Simulation summary

r²SCAN gives δ-niobium mononitride a mean ε2 of the transitions between bands from 800 to 2500 nm of 18.0, a mean absorption of a small sphere in water from 700 to 1350 nm of 0.7 μm² per μm³ and a mean absorption of a small sphere in water from 400 to 700 nm of 15.4 μm² per μm³.
GGA-PBEsol gives trigonal Hf<sub>6</sub>C (P-3m1, #164) a phonon-limited resistivity at 300 K along the best direction, with spin-orbit coupling of 31.66 μΩ cm, a ratio of the highest to the lowest resistivity by direction, with spin-orbit coupling of 4.18, a phonon-limited resistivity at 77 K by Ziman's formula, with spin-orbit coupling of 8.16 μΩ cm, a rise of the phonon-limited resistivity with temperature at 300 K, with spin-orbit coupling of 0.355 % per K, a Drude lifetime of the electrons at 300 K, with spin-orbit coupling of 10.9 fs and a plasma energy in PBEsol, with spin-orbit coupling of 3.25 eV.
HSE gives orthorhombic Ba<sub>2</sub>ZnAs<sub>2</sub> (Ibam, #72) a calculated least direct gap of 1.33 eV and a calculated band gap with spin-orbit coupling of 1.11 eV.
HSE predicts that monoclinic Cu<sub>2</sub>GaAlTe<sub>2</sub>S<sub>2</sub> (C2, #5) has a formation energy of -0.6 eV/atom.
r²SCAN gives WC-type ZrSe (P-6m2) a spin polarisation of the current, negative for the minority spin of 0.00 %, a lowest plasma frequency of any direction of 0.99 eV, a highest plasma frequency of any direction of 1.18 eV, a resistivity times mean free path of 173.5 10⁻¹⁶ Ω m², a resistivity times mean free path, along the best axis of 156.1 10⁻¹⁶ Ω m² and a resistivity times mean free path, along the worst axis of 183.8 10⁻¹⁶ Ω m².
HSE predicts that monoclinic ScOF (P21/c) has a lattice thermal conductivity in its best direction at 300 K by the Boltzmann equation in HSE06 of 8.80 W/(m K).
r²SCAN gives CdZn2Te3 (Cc) (remark: without LO-TO splitting) a highest zone-center phonon frequency of 178 cm-1.
Boltzmann equation in r²SCAN gives kesterite-type CZTSe a mean width of the phonons, as a share of their frequency, in r2SCAN at 300 K of 2.6 %.